Computed values

We ran DFT-PBEsol on InLaNi2 (space group P63/mmc, No. 194) and found that its density of states within about 0.2 eV of the Fermi level is 0.676 states/eV per atom, its shear modulus (Hill average) is 32.44 GPa, its Young's modulus (Hill average) is 84.91 GPa, its elastic constant C11 is 141.1 GPa, its elastic constant C12 is 79.80 GPa and its elastic constant C13 is 41.81 GPa.

We ran r2SCAN+SOC on the (110) AlAu2Pd2 surface (space group I4/mmm, No. 139) (8.2-Å-thick slab) and found that its density of states within about 0.2 eV of the Fermi level is 0.260 states/eV per atom.